Simulation summary

When gaseous NbCl5(PH3) (name: pentachloro(phosphine)niobium) is calculated with ωB97X-D3(BJ), the widest Cl–Nb–P angle is 176 °.